DFT results

r²SCAN run on Mg3InSc4Ni2 [Amm2] finished: mean separation ⟨d⟩ between indium and its 12 closest neighbors = 3.145 Å